Computed values

At the HSE06 ΔSCF on r2SCAN geometries level, a Cu-for-Ga substitution in zincblende GaAs (charge -2, atom: As with 1 Cu at 2.36 Å and 3 Ga at 2.42 Å, 2.4 Å from the defect) (remark: such values missed their lab check; one k-point can split like atoms by about 0.3 eV) shows an As 3d core-electron binding energy shift (ΔCEBE) relative to the pristine lattice of -0.95 eV.